Simulation summary

With GGA-PBEsol, we obtain for an isolated Ru adatom on one Ni layer pseudomorphic with Cu(111) (remark: the added element's arrangement is assumed) a dTS(ad–Ni), shortest, lowest-barrier hop of 2.24 Å, a saddle-point height over the outermost atom of the clean surface, lowest-energy hopping path of 1.63 Å, a QTAIM (Bader) charge at the saddle point of the lowest-barrier hop of 0.07 e and an absolute value of the Hirshfeld-projected spin moment on the adatom, easiest-hop TS of 2.27 μ_B.
Calculations on a single Rh adatom on Ni(111) with RPBE yield a d(ad–Ni), shortest, most stable site of 2.38 Å, a height above the topmost atom of the clean surface at the most stable adsorption site of 1.85 Å, a q_Bader at the most stable adsorption site of -0.12 e, a magnitude of the adatom's Hirshfeld magnetic moment (spin only) at the lowest-energy site of 1.27 μ_B and an energy in the hcp hollow less that in the fcc hollow of 0.000 eV.
With r2SCAN+rVV10, we obtain for a single Rh adatom on clean NiAl(110) a dTS(ad–Ni), shortest, lowest-barrier hop of 2.29 Å, a saddle-point height over the outermost atom of the clean surface, lowest-energy hopping path of 1.63 Å, a QTAIM (Bader) charge at the saddle point of the lowest-barrier hop of -0.85 e and an absolute value of the Hirshfeld-projected spin moment on the adatom, easiest-hop TS of 0.80 μ_B.